r2SCAN molecular dynamics gives one impact of a neutral 25 eV He atom on bare W(100) (incident along the normal, on a line that passes 1.86 Å from W at the top and 1.91 Å from W at the top, slab at 0 K) (remark: one trajectory, not a mean) a maximum depth d$_{max}$ of He below the topmost host atom (negative above it) of 8.85 Å, a minimum projectile–W separation during the impact of 1.04 Å and a largest recoil energy imparted to any one tungsten atom of the target of 1.69 eV.